First-principles data

crystal & symmetry & system & theory & result \\
\hline
nickel(III) chloride & P-1, #2 & - & r2SCAN+U+rVV10 & net magnetic moment μ 0.0 μ_B/atom \\
CeOsGa & P4/nmm, #129 & no spin & r2SCAN & density 10.89 g/cm3; cohesive energy per atom 5.40 eV per atom; N(E_F) 0.756 per eV per atom \\
Na4Fe7O12 & C2, #5 & - & r2SCAN & average volume per atom 11 Å³/atom \\
Fe3NiRhIr3 & R3m, #160 & - & r2SCAN & average volume per atom 13 Å³/atom \\
Eu2ReH7 & Fmm2 & - & r2SCAN & calculated E_gap 0.1 eV \\
Be2ThB2O7 & Pmn21, #31 & - & HSE06 & net magnetic moment μ 0.0 μ_B/atom \\
ordered K0.4Na1.6O & I4/m, #87 & - & HSE06 & calculated smallest valence-to-conduction band separation at the same k-point 3.43 eV \\
RbCuSb2Se4 & Cmcm & - & r2SCAN+rVV10 & shear modulus 18 GPa; elastic modulus 47 GPa \\